Calculated properties

[LDA on r2SCAN+rVV10 geometries] ferroelectric orthorhombic (Pca2_1) Hf0.5Zr0.5O2(001) sandwiched between RuAl(110) electrodes under short-circuit conditions, 8 cation planes thick, ordered alloy, CsCl-type RuAl strained to fit the film, abrupt single-domain model, polarization counted from cubic fluorite, with 1/2 O added and 1/2 H added for each outermost cation at its top interface, polarized toward the top interface (remark: not checked against measurements): ΔΦ_Bn (top interface, vs. stoichiometric interface) = 0.20 eV